Computed values

crystal; space group; functional; lattice constant a [Å]; lattice constant c [Å]
Al2 Fe1 O4; I4_1/amd; PBE+U; 5.862; 8.162